First-principles data

Task: estimate the r2SCAN+rVV10//rev-vdW-DF2 result for the Mo(CH3)/Mo(321) adsorption system (remark: the same calculation in rev-vdW-DF2 missed its lab check; some starts fell apart, so it may be short-lived).
Answer: formation energy (against Mo(s), CH4(g) and H2(g)) 0.26 eV

Q: What does transition-state theory on r2SCAN+rVV10 give for the reaction [C2H6N]* + Ru(C6H6)(chd) → [C2H6N]Ru(C6H6)* + chd (Ru(C6H6)(chd) = (benzene)(1,3-cyclohexadiene)ruthenium) at a full inhibitor layer of bis(dimethylamino)dimethylsilane (bound by SiMe2(NMe2)2 → SiC4H12N* + C2H6N*; 1.1 per nm²) on clean TiN(100) (1.78 nm² cell, gas at 10 Pa) (remark: not checked against measurements; from a constrained structure, not a true saddle; its electronic state is in doubt; the true top may be higher; with estimated vibrations)?
A: The log10 of the prefactor of the reaction from the adsorbed state in s⁻¹ (250 °C) is 13.0 and the log10 of the rate constant of the reaction from the adsorbed state in s⁻¹ (250 °C) is -12.6.

Q: What does HSE06-D3(BJ)//r2SCAN+rVV10 give for the etch step (*Si)Ge(OH)3 + H2O(g) → *SiH + Ge(OH)4(g) (H2O breaking the last Ge-Si back bond) on Si(111), with one H on each top Si atom (1.15 nm² cell) (remark: not checked against measurements)?
A: The adsorption energy before reaction (negative if bound) is -0.46 eV, the reaction energy (from the separated reactants to the separated products) is 0.43 eV, the reaction energy (from the separated reactants to the adsorbed products, before desorption) is 0.12 eV and the desorption energy of the gaseous product is 0.31 eV.

Task: estimate the transition-state theory on ωB97M-V//r2SCAN+rVV10 result for the reaction O-H* + Ru(EtCp)(NC4H4) → O-Ru(NC4H4)* + EtCpH (Ru(EtCp)(NC4H4) = (ethylcyclopentadienyl)(pyrrolyl)ruthenium) on methylated amorphous SiO2 (a model of SiOCH), with 2.8 Si-CH3 and 1.4 OH per nm² (1.45 nm² cell, gas at 10 Pa) (remark: r2SCAN+rVV10 missed its lab check on sticking probabilities; a lower path may exist; one patch of a glass that a learned potential made; the product can fall back, so it assumes a further step that takes 1 s; the slab may have a lower form; with estimated vibrations).
Answer: log10 of the net rate per site in s⁻¹, ignoring competing reactions (150 °C) -22.5, log10 of the net rate per site in s⁻¹, ignoring competing reactions (250 °C) -19.9, log10 of the net rate per site in s⁻¹, ignoring competing reactions (350 °C) -16.4 and log10 of the net rate per site in s⁻¹, ignoring competing reactions (450 °C) -13.9

Q: What does rev-vdW-DF2 give for the Al(CH3CH(CH2)CH3)3I surface species on the Al-terminated (110) facet of Al3Ta?
A: The shortest bond from adsorbate I to surface Al is 2.76 Å, the longest Al-C bond length within the adsorbate is 2.04 Å, the longest C-C bond length within the adsorbate is 1.54 Å and the Al-I bond length within the adsorbate is 2.88 Å.

Task: estimate the rev-vdW-DF2 result for acac* + O* → CH3C(O)CHC(CH2)O* + OH* on the Ru(10-11) surface (acac: acetylacetonate) (remark: this method missed its lab check).
Answer: activation barrier from the separately adsorbed reactants 1.13 eV

Task: estimate the optB88-vdW//rev-vdW-DF2 result for the reaction SiClOCH(CH2N(CH3)2)(CH3)* → dmap* + SiCl* on Si-terminated NiSi2(111) (dmap: 1-dimethylamino-2-propoxide) (remark: the same calculation in rev-vdW-DF2 missed its lab check).
Answer: activation barrier from the adsorbed reactant 0.18 eV

Q: What does LAK on r2SCAN geometries give for an O atom (bonded to 2 In and 1 Ga; 2.13 Å from the defect) at interstitial H (charge +1; as a hydroxyl; nearest metals In at 2.6 Å, In at 2.6 Å, In at 2.7 Å, Ga at 2.8 Å and Ga at 2.8 Å) in low-density non-crystalline InGaZnO4 (mass density 5.53 g/cm³) (remark: such values missed their lab check; a learned potential made the glass; includes a lasting rearrangement of the glass)?
A: The quadrupole coupling C_Q of ¹⁷O is 5.07 MHz.

Q: What does r2SCAN + Boltzmann transport with a constant relaxation time give for V2H in I4_1/amd, tetragonal (r2SCAN structure) (remark: this method missed its lab check on Hall coefficients for a constant mean free path)?
A: The ordinary weak-field Hall coefficient at 295 K (negative if electron-like) (field along a) is 1.78 ×10⁻¹⁰ m³/C, the ordinary weak-field Hall coefficient at 295 K (negative if electron-like) (field along c) is 1.02 ×10⁻¹⁰ m³/C and the ordinary weak-field Hall coefficient at 295 K (negative if electron-like) (averaged over directions) is 1.53 ×10⁻¹⁰ m³/C.

Task: estimate the transition-state theory on RPBE with r2SCAN+rVV10's prefactor result for a lone copper adatom at an A step on Cu(111) whose edge has tantalum in every second site (remark: the same calculation in r2SCAN+rVV10 missed its lab check on barriers; the added element's arrangement is assumed; the prefactor is assumed, and may be tenfold off; only a scale, as the barrier is under 3 kT).
Answer: rate per path of descending the step by exchange (250 °C) 1.1e+11 s⁻¹ and rate per path of descending the step by exchange (400 °C) 2.1e+11 s⁻¹

Task: estimate the r2SCAN on r2SCAN+rVV10 geometries result for a surface W atom (bonded to 10 W, and to Si and Cl of the adsorbate; 0.1 Å above the adsorbate-free surface's top heavy atom; one of 2 alike) beside reacted SiH2Cl2 (split into SiH2 (on W) and 2 × Cl (on W)) on bare W(110) slab (coverage 0.88 per nm²) (remark: other products may be lower).
Answer: Bader charge of W (ground state) 0.13 e, Bader charge of W (with the core hole, counting its charge) -0.47 e and range of the initial-state W 4f7/2 shifts over the like atoms (highest less lowest) 0.11 eV

Q: What does scalar-relativistic r2SCAN give for an isolated pair of neutral Rb and Tc atoms (lowest electronic state found, relative to the separate atoms) (remark: not checked against measurements)?
A: The interaction energy (0.8 Å apart) is 486.4 eV and the interaction energy (0.9 Å apart) is 307.5 eV.

Task: estimate the r2SCAN result for H at an interstitial site in cubic diamond (C) (charge -1, D3d symmetry, local vibrational mode: the highest of 2) (remark: rough, as the stretch pulls hard on its neighbours).
Answer: harmonic wavenumber 2423 cm-1 and harmonic wavenumber (D in place of the defect's H) 1749 cm-1

Q: What does harmonic transition-state theory on rev-vdW-DF2 give for the reaction Mo(NH3)I* → MoI* + NH3* on Mo/N-terminated β-Mo2N(001) (remark: this method missed its lab check on barriers; the program warned about an electronic state)?
A: The log10 of the backward rate constant in s⁻¹ (300 °C, per site at unit coverages) is 7.1.

Task: estimate the HSE06 ΔSCF on r2SCAN geometries result for a hydroxyl's O at interstitial H (charge +1) in non-crystalline In–Ga–Zn oxide with [In]:[Ga]:[Zn] = 1:2:1 (remark: a learned potential made the glass; some sites include a lasting rearrangement of the glass).
Answer: scatter (1σ) of the core-level O 1s binding-energy shift (over 15 sites) 0.47 eV

Task: estimate the r2SCAN (VASP) result for interstitial N at the intrinsic stacking fault on (111) in Au in Fm-3m (relative to its lowest site in the bulk) (remark: not checked against measurements).
Answer: site energy (0.0 Å from the fault's middle, beside 6 Au) 0.040 eV, site energy (0.7 Å from the fault's middle, beside 4 Au) 0.041 eV, site energy (3.0 Å from the fault's middle, beside 4 Au) -0.048 eV, site energy (4.2 Å from the fault's middle, beside 4 Au) -0.012 eV and site energy (11.9 Å from the fault's middle, beside 6 Au) 0.539 eV

Task: estimate the ωB97M-V//ωB97X-D3(BJ) result for the gas-phase dissociation SiMeBr⁺ → SiMe + Br⁺ (remark: not checked against measurements).
Answer: dissociation energy at 0 K 7.10 eV

Task: estimate the CCSD(T)//ωB97X-D3(BJ) result for the gas-phase dissociative ionization e⁻ + WO(NH2) → WO + NH2⁺ + 2 e⁻ (remark: not checked against measurements; a ground state's spin is unsure).
Answer: thermochemical threshold energy at 0 K 14.89 eV

Task: estimate the ωB97X-D3(BJ) result for gaseous CHBr2⁻ (singlet, anion of: dibromomethyl radical).
Answer: Hirshfeld charge on the C atom -0.35 e, Hirshfeld charge on the H atom -0.01 e and Hirshfeld charge on each Br atom -0.32 e

Q: What does a mean-field microkinetic model on r2SCAN+rVV10//rev-vdW-DF2 (worse than guessing on published processes) give for Rh deposition on an Rh(211) substrate by thermal ALD with sequential exposures to Rh(CH2CHCH2)3 and then O3 (doses: 10 Pa for 2 s then 100 Pa for 10 s, with 5 s purges) (remark: this model missed its lab check; every site acts as a step edge in the model; the precursor already loosens a ligand as it lands; the model has no sink for the precursor's carbon, so any that stays limits growth; saturation is unsure, as dense layers rebuild the surface; the slab's lower magnetic state isn't used; no growth of Rh, with solid RhO2 favoured; that may be false, as this functional puts deposition too far uphill)?
A: The net Rh growth per cycle (100 °C) is 0.00 atoms/nm² and the net Rh growth per cycle (200 °C) is 0.071 atoms/nm².

Q: What does rev-vdW-DF2//r2SCAN+rVV10 give for the reaction N-H* + Hf(NEtMe)4 → N-Hf(NEtMe)3* + HNEtMe (Hf(NEtMe)4 = tetrakis(ethylmethylamido)hafnium) on a-Si2N2O surface with 1.7 NH2 nm⁻², 3.4 OH nm⁻² and 3.4 NH nm⁻² (1.18 nm² cell) (remark: not checked against measurements; its edge-sharing tetrahedra may be unusually reactive; one patch of a glass that a learned potential made; the gaseous product is hardly bound there; the slab has a lower form)?
A: The reaction energy (from the separated reactants to the adsorbed products) is -0.76 eV.

Q: What does LAK on r2SCAN geometries give for InGaZnO4 (space group R3m) with 4% Sn substitution on the Ga sublattice (4.9×10²⁰ cm⁻³) (crystal with Ga and Zn in separate layers, periodic array of neutral dopants, at the undoped r2SCAN lattice, no spin-orbit coupling) (remark: not checked against measurements)?
A: The Fermi level above the conduction band edge is 0.749 eV.

Q: What does optB88-vdW//rev-vdW-DF2 give for the reaction SiH3SiH2* → SiH3* + SiH2* on Ni-terminated δ-Ni2Si(100) (axes b < a < c) (remark: the same calculation in rev-vdW-DF2 missed its lab check; a bond is so stretched that an adsorbate may be little more than its pieces; the barrier may be too low, as DFT didn't follow the whole path)?
A: The activation barrier from the adsorbed reactant is 0.39 eV.

Task: estimate the r2SCAN with HSE06 band edges result for H at the N position in α-Si3N4 (on the 2a site with 3 Si neighbours at a mean 1.73 Å) (remark: a charge may not be stable; such peaks were too low in GaN).
Answer: emission peak if radiative (hole capture at charge -1) 3.19 eV